Calculated properties

Calculations on LiCuFeAlO4 (P3m1, no. 156) with r2SCAN+U yield a mass density of 4.70 g/cm³ and a decomposition energy (negative if stable) of 35 meV per atom.

Calculations on Y2GeTe4 (Pnma, no. 62) with r2SCAN+rVV10 yield a mass density of 5.66 g/cm³, a decomposition energy (negative if stable) of 78 meV per atom and a cohesion energy of 4.40 eV/atom.